Computed values

[GGA-PBEsol] MnFeRh4Al2 [P4/mmm], neutral Mn_Al center (site 2 of 2), 32-atom cell: average outward movement of the atoms coordinating the defect site = 0.006 angstrom, largest host-atom relaxation distance = 0.006 angstrom
[GGA-PBEsol] Ti2Pt2NiCuZn2 [P-4m2], neutral V_Zn center, 32-atom cell: average outward movement of the atoms coordinating the defect site = -0.091 angstrom, largest host-atom relaxation distance = 0.260 angstrom
[r²SCAN] Pb2SSe [P4/mmm], neutral Se vacancy, 32-atom cell: average outward movement of the atoms coordinating the defect site = -0.098 angstrom, largest host-atom relaxation distance = 0.106 angstrom
[r²SCAN] ordered Mg0.375Cd0.375Zn0.25O [Amm2], neutral Mg_Cd center (site 2 of 2), 32-atom cell: average outward movement of the atoms coordinating the defect site = -0.141 angstrom, largest host-atom relaxation distance = 0.322 angstrom
[r²SCAN] RuPdZnGa [F-43m], neutral Ru_Zn center, 32-atom cell: average outward movement of the atoms coordinating the defect site = 0.010 angstrom, largest host-atom relaxation distance = 0.084 angstrom
[r²SCAN] Ni6GaAl5 [Cmmm], neutral V_Al center (site 3 of 3), 36-atom cell: average outward movement of the atoms coordinating the defect site = -0.017 angstrom, largest host-atom relaxation distance = 0.035 angstrom
[GGA-PBEsol] La2Pd4AuSb3 [P-4m2], neutral Sb vacancy (4-fold site), 30-atom cell: average outward movement of the atoms coordinating the defect site = -0.842 angstrom, largest host-atom relaxation distance = 1.466 angstrom
[r²SCAN] La2Rh3GaSi4 [P-4m2], neutral V_Si center (site 1 of 3), 30-atom cell: average outward movement of the atoms coordinating the defect site = -0.087 angstrom, largest host-atom relaxation distance = 0.203 angstrom
[r²SCAN] YbPd [Pm-3m], neutral Pd-on-Yb antisite, 32-atom cell: average outward movement of the atoms coordinating the defect site = -0.022 angstrom, largest host-atom relaxation distance = 0.160 angstrom
[GGA-PBEsol] LaGe3 [R-3m], neutral La vacancy (site 2 of 2), 48-atom cell: average outward movement of the atoms coordinating the defect site = -0.183 angstrom, largest host-atom relaxation distance = 0.281 angstrom
[r²SCAN] Sc6S5 [C2/m], neutral Sc vacancy (site 2 of 2), 33-atom cell: average outward movement of the atoms coordinating the defect site = -0.014 angstrom, largest host-atom relaxation distance = 0.043 angstrom
[r2SCAN+rVV10] Ge2SbS3 [P-1], neutral Ge vacancy (3-fold site), 36-atom cell: average outward movement of the atoms coordinating the defect site = 0.047 angstrom, largest host-atom relaxation distance = 0.345 angstrom